crystal & space group & system & method & remark & result \\
\hline
titanium disilicide & Fddd, #70 & aluminum atoms randomly occupying silicon lattice sites, c = 6.2/100 per lattice site, or 9% relative to Si sites only & PBEsol & - & shortest distance from Al to the nearest Al 2.62 Å; shortest distance from Al to the nearest Ti 2.57 Å; shortest distance from Al to the nearest Si 2.53 Å; shortest distance from Ti to the nearest Ti 3.03 Å; shortest distance from Ti to the nearest Si 2.49 Å; shortest distance from Si to the nearest Si 2.49 Å \\
Ni36Al24N40 as a non-crystalline solid & - & liquid-quenched, initial magnetic moments all aligned & PBEsol & some light atoms bonded to each other; its elements have begun to separate, so it may depend on the cell's size; not fully relaxed; a learned potential made the glass & shortest distance from Al to the nearest Al 2.51 Å; shortest distance from Al to the nearest Ni 2.34 Å; shortest distance from Al to the nearest N 1.77 Å; shortest distance from Ni to the nearest Ni 2.27 Å; shortest distance from Ni to the nearest N 1.72 Å; shortest distance from N to the nearest N 1.12 Å \\